Computed values

Formula; Theory; Remark; Activation barrier from the separately adsorbed reactants [eV]
reaction CHCHCHCHCCH* + O* → CHCCHCHCCH* + OH* on the W(110) surface; optB88-vdW//rev-vdW-DF2; the same calculation in rev-vdW-DF2 missed its lab check; 1.73